According to harmonic transition-state theory on r2SCAN+rVV10//rev-vdW-DF2, the reaction TiBr4* + SiH3* → TiBr3* + SiH3Br* on Si-terminated C49-TiSi2(021) (axes a < c < b) (remark: the same calculation in rev-vdW-DF2 missed its lab check on barriers; the barrier may be too low, as DFT didn't follow the whole path; a lower minimum lies just before the saddle; DFT didn't follow the whole path) has a base-10 logarithm of the per-site forward rate constant in s⁻¹ at 200 °C and unit coverages of 4.0, a base-10 logarithm of the per-site forward rate constant in s⁻¹ at 300 °C and unit coverages of 5.4 and a base-10 logarithm of the per-site forward rate constant in s⁻¹ at 400 °C and unit coverages of 6.4.
At the harmonic transition-state theory on RPBE//rev-vdW-DF2 level, the dissociation step *Mo(PF3)3 → *Mo(PF3)2 + *PF3 on the (110) facet of Mo (remark: the saddle is mainly another motion than the bond's breaking) shows a log10(k_1/s⁻¹), forward step, T = 200 °C of 11.4, a log10(k_1/s⁻¹), forward step, T = 300 °C of 11.7, a log10(k_1/s⁻¹), forward step, T = 400 °C of 11.9 and a log10 of the reverse rate constant in s⁻¹ at 300 °C, per site at unit coverages of 2.5.
At the harmonic transition-state theory on r2SCAN+rVV10//rev-vdW-DF2 level, the reaction Ru(Me-amd)(CO)* → Ru(CO)* + Me-amd* on Ru(10-11) (Me-amd: N,N'-dimethylacetamidinate) (remark: the same calculation in rev-vdW-DF2 missed its lab check on barriers; close to its periodic image, so may depend on the cell's size) shows a log10(k_1/s⁻¹), forward step, T = 200 °C of 9.2, a log10(k_1/s⁻¹), forward step, T = 300 °C of 10.1 and a log10(k_1/s⁻¹), forward step, T = 400 °C of 10.8.
According to harmonic transition-state theory on RPBE//rev-vdW-DF2, the Langmuir–Hinshelwood step Si3H8* + Cl* → SiH3SiH2SiH2* + HCl* on the Ni-terminated (100) face of δ-Ni2Si (lattice parameters b < a < c) (remark: an adsorbate has partly split; only an estimate, as no saddle converged) has a base-10 logarithm of the per-site forward rate constant in s⁻¹ at 200 °C and unit coverages of -0.3, a base-10 logarithm of the per-site forward rate constant in s⁻¹ at 300 °C and unit coverages of 2.1, a base-10 logarithm of the per-site forward rate constant in s⁻¹ at 400 °C and unit coverages of 3.8 and a log10 of the reverse rate constant in s⁻¹ at 300 °C, per site at unit coverages of 3.8.
According to harmonic transition-state theory on optB88-vdW//rev-vdW-DF2, the reaction Rh(cyclo[CH2CH2CHCHCH2CHCHCH])(acac)* → Rh(acac)* + cyclo[CH2CH2CHCHCH2CHCHCH]* on Rh(111) (acac: acetylacetonate) (remark: the same calculation in rev-vdW-DF2 missed its lab check on barriers; the path may rise further; only an estimate, as no saddle converged) has a log10(k_1/s⁻¹), forward step, T = 200 °C of -1.7, a log10(k_1/s⁻¹), forward step, T = 300 °C of 1.2, a log10(k_1/s⁻¹), forward step, T = 400 °C of 3.3 and a log10 of the reverse rate constant in s⁻¹ at 300 °C, per site at unit coverages of 3.0.
At the harmonic transition-state theory on rev-vdW-DF2 level, the reaction HCl* → Cl* + H* on Ni/Si-terminated NiSi(111) precovered with 3.5 Cl per nm² (1.16 nm² surface supercell) (remark: this method missed its lab check on clean surfaces' barriers) shows a log10(k_1/s⁻¹), forward step, T = 200 °C of 9.2, a log10(k_1/s⁻¹), forward step, T = 300 °C of 9.7, a log10(k_1/s⁻¹), forward step, T = 400 °C of 10.0 and a log10 of the reactive sticking coefficient at 300 °C, neglecting site blocking by the layer of -2.5.
According to harmonic transition-state theory on r2SCAN+rVV10//rev-vdW-DF2, Al(acac)I* → Al(acac)* + I* on the Al/Ni-terminated NiAl(110) surface (acac: acetylacetonate) (remark: the same calculation in rev-vdW-DF2 missed its lab check on barriers; the saddle has no imaginary mode on a rigid slab; an earlier saddle may be higher) has a log10(k_1/s⁻¹), forward step, T = 200 °C of 10.8, a log10(k_1/s⁻¹), forward step, T = 300 °C of 11.1, a log10(k_1/s⁻¹), forward step, T = 400 °C of 11.3 and a log10 of the reverse rate constant in s⁻¹ at 300 °C, per site at unit coverages of 10.2.
According to harmonic transition-state theory on optB88-vdW//rev-vdW-DF2, Mo(NH3)(CO)* → Mo(CO)* + NH3* on the Mo/N-terminated β-Mo2N(001) surface (remark: the same calculation in rev-vdW-DF2 missed its lab check on barriers) has a log10(k_1/s⁻¹), forward step, T = 200 °C of 1.4, a log10(k_1/s⁻¹), forward step, T = 300 °C of 3.3 and a log10(k_1/s⁻¹), forward step, T = 400 °C of 4.7.
At the harmonic transition-state theory on optB88-vdW//rev-vdW-DF2 level, the surface reaction Co(PF2)(PF3)_ads → Co(PF3)_ads + PF2_ads at the Al/Co-terminated (110) surface of CoAl (remark: the same calculation in rev-vdW-DF2 missed its lab check on barriers; an earlier saddle may be higher) shows a log10(k_1/s⁻¹), forward step, T = 200 °C of 5.5, a log10(k_1/s⁻¹), forward step, T = 300 °C of 6.8, a log10(k_1/s⁻¹), forward step, T = 400 °C of 7.7 and a log10 of the reverse rate constant in s⁻¹ at 300 °C, per site at unit coverages of 7.1.
According to harmonic transition-state theory on r2SCAN+rVV10//rev-vdW-DF2, the reaction CH3NCH* → CH3N* + CH* on Al-terminated RuAl(100) (remark: the same calculation in rev-vdW-DF2 missed its lab check on barriers) has a log10(k_1/s⁻¹), forward step, T = 200 °C of -1.4, a log10(k_1/s⁻¹), forward step, T = 300 °C of 1.2, a log10(k_1/s⁻¹), forward step, T = 400 °C of 3.1 and a log10 of the reverse rate constant in s⁻¹ at 300 °C, per site at unit coverages of 5.9.
At the harmonic transition-state theory on rev-vdW-DF2 level, the decomposition of adsorbed SiHBr to adsorbed SiBr and adsorbed H on the silicon-terminated (10-11) face of hexagonal MoSi2 (remark: this method missed its lab check on barriers) shows a log10(k_1/s⁻¹), forward step, T = 200 °C of 13.0, a log10(k_1/s⁻¹), forward step, T = 300 °C of 13.1, a log10(k_1/s⁻¹), forward step, T = 400 °C of 13.1 and a log10 of the reverse rate constant in s⁻¹ at 300 °C, per site at unit coverages of 8.5.
According to harmonic transition-state theory on r2SCAN+rVV10//rev-vdW-DF2, the reaction IrCp(CO)2* + O* → Ir(CO)2* + cyclo[CH(O)CHCHCHCH]* on Ir(211) (remark: the same calculation in rev-vdW-DF2 missed its lab check on barriers; a pose with a barely broken bond is lower; a much lower path may exist; only an estimate, as no saddle converged) has a base-10 logarithm of the per-site forward rate constant in s⁻¹ at 200 °C and unit coverages of -14.6, a base-10 logarithm of the per-site forward rate constant in s⁻¹ at 300 °C and unit coverages of -9.8 and a base-10 logarithm of the per-site forward rate constant in s⁻¹ at 400 °C and unit coverages of -6.5.
According to harmonic transition-state theory on rev-vdW-DF2, the surface reaction Al(C2H5)F2_ads → AlF2_ads + C2H5_ads at the Al/Rh-terminated (110) surface of RhAl (remark: this method missed its lab check on barriers) has a log10(k_1/s⁻¹), forward step, T = 200 °C of 5.0, a log10(k_1/s⁻¹), forward step, T = 300 °C of 6.2, a log10(k_1/s⁻¹), forward step, T = 400 °C of 7.1, a log10 of the reverse rate constant in s⁻¹ at 300 °C, per site at unit coverages of 6.3 and a log10 of the reactive uptake coefficient per gas-surface collision at T = 300 °C of 0.0.
According to harmonic transition-state theory on rev-vdW-DF2, the reaction Ta(NH2)Cl3* → Ta(HCl)(NH)Cl2* on N-terminated ε-TaN(10-11) (remark: this method missed its lab check on barriers) has a log10(k_1/s⁻¹), forward step, T = 200 °C of -4.7, a log10(k_1/s⁻¹), forward step, T = 300 °C of -1.5, a log10(k_1/s⁻¹), forward step, T = 400 °C of 0.8 and a 300 °C reverse rate constant, log10(k/s⁻¹) of 6.7.
At the harmonic transition-state theory on RPBE//rev-vdW-DF2 level, the elementary step H2O* + Cl* ⟶ HCl* + OH* on Al-terminated γ-phase TiAl(110) (remark: a lower minimum lies just before the saddle) shows a base-10 logarithm of the per-site forward rate constant in s⁻¹ at 200 °C and unit coverages of 6.3, a base-10 logarithm of the per-site forward rate constant in s⁻¹ at 300 °C and unit coverages of 7.2 and a base-10 logarithm of the per-site forward rate constant in s⁻¹ at 400 °C and unit coverages of 7.8.
According to harmonic transition-state theory on optB88-vdW//rev-vdW-DF2, loss of one H from SiH3OC(CH3)(CHC(CH3)(O))* to form SiH2OC(CH3)(CHC(CH3)(O))* and H* on Si-terminated NiSi2(111) (remark: the same calculation in rev-vdW-DF2 missed its lab check on barriers; a lower, chelated state may have been missed) has a log10(k_1/s⁻¹), forward step, T = 200 °C of 3.8, a log10(k_1/s⁻¹), forward step, T = 300 °C of 5.2 and a log10(k_1/s⁻¹), forward step, T = 400 °C of 6.3.